Crystal; Space group; Case; Functional; Remark; Shortest K–Se separation, defect charge -1 [Å]; Magnitude of the K displacement from its lattice site for defect charge -1 [Å]
MgSe4Zn3; P-43m; Zn-site K, ordered alloy; DD-RSH-CAM; this charge state isn't settled; 2.90; 0.32